Calculated properties

According to PBE, In$_{2}$HgSe$_{4}$ [C2] has an electron effective mass of 0.10 m_e.
At the LDA level, a 2D form of ordered W$_{0.5}$Mo$_{0.5}$O$_{3}$ [Amm2] (number of layers: 1) (remark: doubtful: it includes the strain energy of another functional's geometry) shows a formation energy of -2.24 eV/atom.